First-principles data

crystal & space group & expt. & functional & remark & result \\
\hline
Nd(OH)3 & P63/m & - & r2SCAN+rVV10 & 4f moments left out & magnetization M 0.00 μ_B/atom \\
Ca2Mn2CoAs3 & Cmcm & - & DFT (r2SCAN) & - & magnetization M 0.00 μ_B/atom \\
PdO2 & P-3m1 & - & vdW-DF-cx & - & formation energy -0.45 eV atom⁻¹ \\
Mn4AsBr5 & C2 & - & r2SCAN+U+rVV10 & - & density 4.51 g/cm³; signed distance to the hull of all other phases (positive above) 59 meV per atom \\
VSi2 & I4/mmm & VSi2 (hexagonal, P6222): formation enthalpy -122.2 kJ/mol, or -0.4222 eV/atom (298 K) & DFT (r2SCAN) & - & formation energy -0.39 eV atom⁻¹ \\
BaFe(CO3)2 & R-3 & - & DFT (r2SCAN) & - & largest local moment 3.44 Bohr magnetons; magnetic polarization J 0.00 T; energy of the lowest non-ferromagnetic order relative to the ferromagnetic state -16 meV per magnetic atom \\
Ta2MoN & P63/mmc & - & DFT (PBE) & - & magnetization M 0.00 μ_B/atom \\
Na3BSe3 & P63/m & - & DFT (r2SCAN) & - & volume per atom 25.6 Å³/atom \\
K2NiP2 & Cmcm & - & DFT (r2SCAN) & - & density 2.71 g/cm³; signed distance to the hull of all other phases (positive above) -35 meV per atom; cohesive energy (E_coh) 3.21 eV atom⁻¹ \\
VO2 & C2/m & VO2 (α, P21/c): formation enthalpy -2.465 eV/atom (298 K) & DFT (PBE) & - & formation energy -2.36 eV atom⁻¹ \\
LiNi2SbO6 & R3 & - & DFT (r2SCAN) & - & formation energy -1.41 eV atom⁻¹ \\
Rb2LiCoF6 & P-3m1 & - & r2SCAN+U & - & volume per atom 14.5 Å³/atom \\